DFT results

Task: estimate the r²SCAN and r²SCAN+rVV10 result for C4H14Cl2NO8Sm (P21).
Answer: high-frequency dielectric constant 2.55, ionic dielectric constant 2.98, refraction index 1.60, double refraction 0.052, reflectance R (hν < Eg) 0.053 and clamped-ion polarisability 24.7 Å³ per formula unit